With PBEsol on r²SCAN+rVV10 geometries, we obtain for a Pca2_1 ZrO2 (111) slab in vacuum (6 cation layers) (c-polarized, +P face with 1 extra OH⁻ and −P face with 1 extra H⁺, doped 2 Al for Zr with 1 O vacancy per 46 Å² cell, dopants at the +P surface) (remark: not checked against measurements; includes a lasting rearrangement of the host; sensitive to the arrangement of H) a change in the vacuum level difference across the slab relative to the undoped slab (positively polarised face minus negatively polarised face) of 0.73 eV.
With r²SCAN on r²SCAN+rVV10 geometries, we obtain for a free-standing (101) slab of tetragonal (P42/nmc) Hf0.5Zr0.5O2 with 6 cation layers (indexed on a 3.6 × 3.6 × 5.2 Å cell, Hf and Zr in alternate planes, with 2 H2O taken up on each face, doped with 1 Ge for Hf per 45 Å² cell, dopants in the middle layers) (remark: not checked against measurements; sensitive to the arrangement of H; its sign can depend on which middle layer the dopants took) a doping-induced shift in the vacuum-level offset (high-E_vac side minus low-E_vac side, as assigned before doping) of -0.09 eV.